Calculated properties

Q: What does r2SCAN+rVV10 give for Co1 Ga2 Pt1 Te6 [No. 6]?
A: The density is 7.34 g/cm³, the energy above competing phases is 35 meV/atom, the cohesive energy is 3.54 eV/atom and the states at Fermi level is 0.20 per eV per atom.

Q: What does r2SCAN+rVV10 give for Al2SnO5 [P21/c]?
A: The density is 5.40 g/cm³, the energy above competing phases is 32 meV/atom and the cohesive energy is 5.96 eV/atom.

Task: estimate the r²SCAN result for Cs2Ag3HfF12 [C2].
Answer: density 4.72 g/cm³, energy above competing phases 36 meV/atom and cohesive energy 3.98 eV/atom

Task: estimate the r2SCAN+rVV10 result for Br3 Y2 [No. 12].
Answer: density 4.70 g/cm³, energy above competing phases -14 meV/atom and cohesive energy 4.39 eV/atom

Task: estimate the r2SCAN+rVV10 result for Cu2 Mo1 Te5 [No. 2].
Answer: density 6.66 g/cm³, energy above competing phases 48 meV/atom, cohesive energy 3.45 eV/atom and states at Fermi level 0.25 per eV per atom

Q: What does r²SCAN give for C2 Er2 Lu1 [No. 156]?
A: The density is 9.07 g/cm³, the energy above competing phases is -6 meV/atom and the states at Fermi level is 0.24 per eV per atom.

Q: What does r2SCAN+rVV10 give for In13 P11 S3 [No. 143]?
A: The density is 4.59 g/cm³, the energy above competing phases is 26 meV/atom and the cohesive energy is 3.47 eV/atom.

Task: estimate the r²SCAN result for C2 Ta2 Zr1 [No. 160].
Answer: density 11.67 g/cm³, energy above competing phases 87 meV/atom, cohesive energy 8.10 eV/atom and states at Fermi level 0.27 per eV per atom

Q: What does r²SCAN give for Hf1 In2 O5 [No. 2]?
A: The density is 7.99 g/cm³, the energy above competing phases is 86 meV/atom and the cohesive energy is 5.67 eV/atom.

Task: estimate the r²SCAN result for In1 O5 Si1 Tb1 [No. 15].
Answer: density 6.42 g/cm³ and energy above competing phases 70 meV/atom

Q: What does r2SCAN+U+rVV10 give for Bi1 Co1 Ga1 O6 [No. 4]?
A: The density is 6.26 g/cm³ and the energy above competing phases is 84 meV/atom.

Q: What does r²SCAN give for LiCdCo2Mn4S8 [P-42m]?
A: The density is 3.59 g/cm³, the energy above competing phases is 43 meV/atom, the cohesive energy is 3.94 eV/atom and the states at Fermi level is 0.42 per eV per atom.